Calculated properties

| compound | case | theory | remark | result |
|---|---|---|---|---|
| amorphous In-Ga-Zn oxide (In:Ga:Zn = 3:1:1) | In atom (bonded to 6 O; to 5 O without the defect; 2.61 Å from the defect) at interstitial H (charge +1; as a hydroxyl; nearest metals Ga at 2.4 Å, In at 2.6 Å, Ga at 2.6 Å, In at 2.9 Å and In at 2.9 Å) | HSE06 on r2SCAN geometries | such values missed their lab check, which had only other elements; a learned potential made the glass | quadrupole coupling C_Q of ¹¹⁵In 294 MHz |
| amorphous mixed oxide of indium, gallium and zinc in the atomic proportions 10:1:1 | In atom (bonded to 5 O; to 7 O without the defect; 2.50 Å from the defect) at an O vacancy (charge +2; the missing O was bonded to 2 In and 2 Zn; nearest metals Zn at 2.2 Å, In at 2.3 Å, In at 2.5 Å, Zn at 2.5 Å and In at 3.4 Å) | r2SCAN meta-GGA | such values missed their lab check, which had only other elements; a learned potential made the glass | quadrupole coupling C_Q of ¹¹⁵In 314 MHz; field-gradient asymmetry η 0.38 |
| amorphous In-Ga-Zn oxide (In:Ga:Zn = 2:1:3) | In atom (bonded to 6 O; 3.97 Å from the defect) at an O vacancy (charge +2; the missing O was bonded to 2 In and 1 Zn; nearest metals Zn at 2.4 Å, Zn at 2.6 Å, In at 2.7 Å, In at 3.0 Å and In at 3.1 Å) | HSE06 on r2SCAN geometries | such values missed their lab check, which had only other elements; a learned potential made the glass | quadrupole coupling C_Q of ¹¹⁵In 199 MHz |
| amorphous indium-gallium oxide (2:1 In:Ga) | In atom (bonded to 7 O at 2.06 to 2.55 Å), no defects, quench #8 | r2SCAN meta-GGA | such values missed their lab check, which had only other elements; a learned potential made the glass; the sign means little, as η is near 1 | quadrupole coupling C_Q of ¹¹⁵In 177 MHz; field-gradient asymmetry η 0.91 |
| amorphous indium-zinc oxide (5:1 In:Zn) | In atom (bonded to 5 O; 2.63 Å from the defect) at interstitial H (charge +1; as a hydroxyl; nearest metals Zn at 2.3 Å, In at 2.4 Å, In at 2.4 Å, In at 2.6 Å and In at 3.7 Å) | LAK on r2SCAN geometries | such values missed their lab check, which had only other elements; a learned potential made the glass | quadrupole coupling C_Q of ¹¹⁵In 171 MHz |
| am-In2O3 | In atom (with a share of the trapped electrons; neighbours O at 2.16, 2.22, 2.27 and 2.33 Å; nearest metal In at 2.83 Å; 3.34 Å from the defect) at interstitial H (charge -1; as a hydroxyl; nearest metals In at 2.5 Å, In at 2.6 Å, In at 2.8 Å, In at 2.8 Å and In at 3.0 Å) | HSE06 on r2SCAN geometries | such values missed their lab check, which had only other elements; a learned potential made the glass; it may ionize in a larger cell; metals trap two of the electrons, and in HSE06 such forms are almost never as stable as charge +1; includes a lasting rearrangement of the glass | quadrupole coupling C_Q of ¹¹⁵In -228 MHz; field-gradient asymmetry η 0.32 |
| amorphous In-Zn oxide (In:Zn = 1:3) | In atom (bonded to 6 O; 2.74 Å from the defect) at interstitial H (charge +1; as a hydroxyl; nearest metals Zn at 2.3 Å, Zn at 2.4 Å, In at 2.7 Å, Zn at 2.9 Å and Zn at 3.2 Å) | HSE06 on r2SCAN geometries | such values missed their lab check, which had only other elements; a learned potential made the glass; includes a lasting rearrangement of the glass | quadrupole coupling C_Q of ¹¹⁵In 269 MHz |
| amorphous indium-zinc oxide (1:1 In:Zn) | In atom (bonded to 5 O; 3.68 Å from the defect) at an O vacancy holding two H (charge 0; as two H on metals; the missing O was bonded to 2 In and 2 Zn; nearest metals Zn at 2.0 Å, In at 2.1 Å, Zn at 2.5 Å, In at 2.7 Å and In at 3.4 Å) | HSE06 on r2SCAN geometries | such values missed their lab check, which had only other elements; a learned potential made the glass; the structure isn't a minimum in HSE06 | quadrupole coupling C_Q of ¹¹⁵In 133 MHz |
| amorphous mixed oxide of indium, gallium and zinc in the atomic proportions 2:3:1 | In atom (bonded to 7 O; to 6 O without the defect; 3.23 Å from the defect) at interstitial H (charge -1; as a hydroxyl; nearest metals Ga at 2.5 Å, In at 2.6 Å, In at 2.7 Å, In at 3.0 Å and In at 3.2 Å) | LAK on r2SCAN geometries | such values missed their lab check, which had only other elements; a learned potential made the glass; it may ionize in a larger cell; metals trap two of the electrons, and in HSE06 such forms are almost never as stable as charge +1; the sign means little, as η is near 1 | quadrupole coupling C_Q of ¹¹⁵In 199 MHz |
| amorphous mixed oxide of indium, gallium and zinc in the atomic proportions 4:1:1 | In atom (with a share of the trapped electrons; neighbours O at 2.09, 2.11 and 2.15 Å; nearest metal In at 2.85 Å; 3.78 Å from the defect) at interstitial H (charge -1; as a hydroxyl; nearest metals Ga at 2.4 Å, In at 2.7 Å, In at 2.7 Å, In at 2.9 Å and In at 3.1 Å) | HSE06 on r2SCAN geometries | such values missed their lab check, which had only other elements; a learned potential made the glass; metals trap two of the electrons, and in HSE06 such forms are almost never as stable as charge +1; includes a lasting rearrangement of the glass; the sign means little, as η is near 1 | quadrupole coupling C_Q of ¹¹⁵In -209 MHz; field-gradient asymmetry η 0.90 |
| amorphous indium-zinc oxide (1:2 In:Zn) | In atom (bonded to 5 O; to 6 O without the defect; 2.32 Å from the defect) at an O vacancy holding one H (charge +1; as H on metal; the missing O was bonded to 1 In and 3 Zn; nearest metals Zn at 1.9 Å, Zn at 2.0 Å, In at 2.3 Å, Zn at 2.6 Å and Zn at 3.4 Å) | LAK on r2SCAN geometries | such values missed their lab check, which had only other elements; a learned potential made the glass | quadrupole coupling C_Q of ¹¹⁵In 295 MHz |
| amorphous mixed oxide of indium, gallium and zinc in the atomic proportions 2:1:2 | In atom (bonded to 4 O at 2.03 to 2.18 Å), no defects, quench #6 | r2SCAN meta-GGA | such values missed their lab check, which had only other elements; a learned potential made the glass | quadrupole coupling C_Q of ¹¹⁵In 235 MHz; field-gradient asymmetry η 0.73 |
| amorphous In-Ga-Zn oxide (In:Ga:Zn = 3:2:1) | In atom (bonded to 6 O; to 5 O without the defect; 3.02 Å from the defect) at an O vacancy (charge 0; the missing O was bonded to 3 In; nearest metals In at 1.9 Å, In at 1.9 Å, In at 2.5 Å, In at 3.0 Å and Ga at 3.4 Å) | r2SCAN meta-GGA | such values missed their lab check, which had only other elements; a learned potential made the glass | quadrupole coupling C_Q of ¹¹⁵In 383 MHz; field-gradient asymmetry η 0.34 |
| amorphous indium-gallium oxide (1:1 In:Ga) | In atom (bonded to 6 O; 3.16 Å from the defect) at interstitial H (charge -1; as a hydroxyl; nearest metals Ga at 2.3 Å, Ga at 2.5 Å, In at 2.5 Å, In at 3.2 Å and In at 3.2 Å) | HSE06 on r2SCAN geometries | such values missed their lab check, which had only other elements; a learned potential made the glass; metals trap two of the electrons, and in HSE06 such forms are almost never as stable as charge +1; includes a lasting rearrangement of the glass | quadrupole coupling C_Q of ¹¹⁵In -252 MHz |
| amorphous indium-zinc oxide (2:1 In:Zn) | In atom (bonded to 5 O at 2.13 to 2.28 Å), no defects, quench #6 | HSE06 on r2SCAN geometries | such values missed their lab check, which had only other elements; a learned potential made the glass | quadrupole coupling C_Q of ¹¹⁵In 115 MHz |
| amorphous In-Ga-Zn oxide (In:Ga:Zn = 1:4:1) | In atom (bonded to 6 O at 2.03 to 2.41 Å), defect-free, quenched sample 4 | r2SCAN meta-GGA | such values missed their lab check, which had only other elements; a learned potential made the glass | quadrupole coupling C_Q of ¹¹⁵In -252 MHz; field-gradient asymmetry η 0.39 |
| amorphous In-Ga-Zn oxide (In:Ga:Zn = 5:1:6) | In atom (bonded to 5 O; 3.37 Å from the defect) at interstitial H (charge -1; as H on metal; nearest metals Zn at 1.7 Å, Zn at 1.8 Å, Zn at 2.9 Å, Zn at 2.9 Å and In at 3.1 Å) | HSE06 on r2SCAN geometries | such values missed their lab check, which had only other elements; a learned potential made the glass; usually not the lowest form at this charge; the sign means little, as η is near 1 | quadrupole coupling C_Q of ¹¹⁵In 202 MHz |
| amorphous indium-gallium oxide (1:5 In:Ga) | In atom (bonded to 6 O at 2.11 to 2.46 Å), no defects, quench #6 | r2SCAN meta-GGA | such values missed their lab check, which had only other elements; a learned potential made the glass | quadrupole coupling C_Q of ¹¹⁵In 180 MHz; field-gradient asymmetry η 0.31 |
| amorphous InGaZnO4 quenched at 3 K/ps | In atom (bonded to 5 O; 2.84 Å from the defect) at an O vacancy holding two H (charge +2; as one H on metal and a hydroxyl; the missing O was bonded to 2 In and 2 Zn; nearest metals In at 2.1 Å, In at 2.1 Å, Zn at 2.2 Å, Zn at 2.5 Å and Ga at 3.4 Å) | HSE06 on r2SCAN geometries | such values missed their lab check, which had only other elements; a learned potential made the glass | quadrupole coupling C_Q of ¹¹⁵In 278 MHz |
| amorphous In-Ga-Zn oxide (In:Ga:Zn = 2:1:1) | In atom (bonded to 6 O; 3.89 Å from the defect) at an O vacancy with one H 2.6 Å away (charge -1; as H on metal; the missing O was bonded to 2 In and 2 Zn; the metals nearest to the vacant site are Zn at 1.6 Å, In at 1.9 Å, In at 2.1 Å, Zn at 2.5 Å and Zn at 3.5 Å) | LAK on r2SCAN geometries | such values missed their lab check, which had only other elements; a learned potential made the glass; metals trap two of the electrons, and in HSE06 such forms are almost never as stable as charge +1 | quadrupole coupling C_Q of ¹¹⁵In 243 MHz |
| amorphous mixed oxide of indium, gallium and zinc in the atomic proportions 3:1:2 | In atom (bonded to 5 O and 1 H; to 6 O without the defect; 1.97 Å from the defect) at an O vacancy holding one H (charge +1; as H on metal; the missing O was bonded to 3 In and 1 Ga; nearest metals Ga at 1.9 Å, In at 2.2 Å, In at 2.3 Å, In at 2.7 Å and Zn at 3.0 Å) | HSE06 on r2SCAN geometries | such values missed their lab check, which had only other elements; a learned potential made the glass | quadrupole coupling C_Q of ¹¹⁵In 230 MHz |
| amorphous In-Zn oxide (In:Zn = 1:5) | In atom (bonded to 5 O at 2.06 to 2.21 Å), defect-free, quenched sample 6 | r2SCAN meta-GGA | such values missed their lab check, which had only other elements; a learned potential made the glass; the sign means little, as η is near 1 | quadrupole coupling C_Q of ¹¹⁵In 173 MHz; field-gradient asymmetry η 0.93 |
| amorphous In-Ga-Zn oxide (In:Ga:Zn = 1:3:2) | In atom (neighbours O at 2.09, 2.09, 2.14, 2.18 and 2.21 Å; nearest metal Ga at 3.25 Å; 2.48 Å from the defect) at interstitial H (charge +1; as a hydroxyl; nearest metals Zn at 2.4 Å, In at 2.5 Å, Zn at 2.6 Å, Ga at 2.8 Å and Zn at 3.5 Å) | HSE06 on r2SCAN geometries | such values missed their lab check, which had only other elements; a learned potential made the glass | quadrupole coupling C_Q of ¹¹⁵In 238 MHz; field-gradient asymmetry η 0.07 |